Simulation summary

formula  case  theory  TS bond length of the Ta–Cl bond that is cleaved [angstrom]  lower bound on ν‡ (imaginary mode, absolute value) [cm-1]
unpassivated Co(0001) surface  reaction TaCl5 → TaCl4* + Cl* (dissociative adsorption), cell cross-section 0.84 nm² parallel to the surface  r2SCAN+rVV10  2.86  76